With MVS, we obtain for BaSb [#187] a theoretical minimum vertical band gap of 1.414 eV.

With r²SCAN, we obtain for NaAgAu2Se2 [#12] an electron effective mass m* of 0.36 m₀.

Calculations on ordered Mg0.25Hg0.125Zn0.625Se [#156] (-1.5% uniaxial deformation along [11-20]) with SevenNet-0 (machine-learned potential) yield an atomic volume of 25.2 A^3/atom.

With r²SCAN, we obtain for Ga2AlP2Sb [I-4m2] (at 4.5 GPa) a ΔV/V of -5.194 %.

Calculations on K2GaBC2 [#12] with SG4 yield a heat of formation of 0.48 eV per atom.

With r²SCAN, we obtain for Ag2CuTaTe4 [#111] a total (electronic + ionic) dielectric constant of 7.5.

Calculations on Na2Fe2OSe2 [I4/mmm] with GGA-PBEsol yield a compression modulus of 48 GPa.

Calculations on Sr2Pd2SbAs [C2/m] with r²SCAN (remark: doubtful) yield a DOS within ~0.4 eV of EF of 0.579 states/eV per atom.

With MACE-MPA-0 (machine-learned potential), we obtain for BaSrHf3O8 [Cm] a softest optical mode frequency at q = 0 (negative if unstable) of 79.93 cm^-1.

With TASK, we obtain for Mg5HgSe4Te2 [#156] an electron effective mass m* of 0.24 m₀.

With HSE, we obtain for ordered Ta0.5Nb0.5N [#25] a DOS within ~0.2 eV of EF of 0.025 states/eV per atom.

With HSE, we obtain for YTaAs [#139] a second-order elastic constant C44 of 80.00 GPa and a Poisson's ratio (Hill) of 0.260.

With WC, we obtain for Pb3SnSe3S [#8] (remark: doubtful: the cells may differ in a second way, such as a distortion that only some of them made, so their differences needn't come from the stated change) a theoretical energy gap of 0.17 eV.

With HSE06+BSE, we obtain for ordered BeBr1.5I0.5 [#8] (constrained to the Be2Cl3I lattice) an exciton binding energy (lowest direct state) of 1.054 eV, a lowest bright exciton energy of 5.320 eV and a BSE refractive index at 589 nm of 2.000.

Calculations on HfTa3Nb2C6 [#156] with GGA-PBEsol yield a softest optical mode frequency at q = 0 (negative if unstable) of 84.80 cm^-1, a phonon resistivity ρph perpendicular to c at room temperature of 21.69 μΩ cm, a c-axis electron-phonon resistivity at room temperature of 25.48 μΩ cm, an electron-phonon coupling constant λ of 0.690 and a conduction-electron mean free path at room temperature of 4.574 nm.

Calculations on beta-hafnium molybdate [#15] ((001) plane strained biaxially by -1%) with PET-MAD-S 1.6 (machine-learned potential) yield a softest optical mode frequency at q = 0 (negative if unstable) of 68.00 cm^-1.